Computed values

KHgBi (space group P-6m2, hexagonal) by HSE06 with spin-orbit coupling -> E_g (HSE06+SOC) 0.63 eV